Calculated properties

cubic stannic oxide [Fd-3m], under 1.5 GPa pressure / WC / mean electron effective mass 0.26 electron masses [observed: SnO2 (P42/mnm) at ambient pressure: electron mass 0.3 m_e (density-of-states)]
GaAlN2 [Pm] / LDA / volume 10.6 Å³ per atom
orthorhombic ordered Ba0.5Sr0.5Al4 [Cmmm] / PBE / formation energy -0.24 eV per atom
hexagonal TiGe [P63/mmc] / r2SCAN / bulk modulus 88 GPa
monoclinic Al2SiO5 [C2/c] / PBEsol / energy relative to the P-1 structure 50.22 meV/atom
κ-Co3AlC [Pm-3m], on the lattice of Co3ZnC / PBE / Poisson's ratio (Hill average) 0.285 / longitudinal speed of sound in a polycrystal 7.339 km/s / transverse speed of sound in a polycrystal 4.021 km/s / elastic Debye temperature 611.4 K
C14 ScFe2 [P63/mmc], ε_biax = -3% in the (10-10) plane, all other strains zero / PET-OMat-S (machine-learned potential) / energy relative to the unstrained cell 17.68 meV/atom / mean in-plane stress, positive in tension -7.407 GPa
monoclinic MgZn5O6 [Cm] / rigid-ion Morse (force field) / shear modulus (Hill average) 37.52 GPa / Young's modulus (Hill average) 103.6 GPa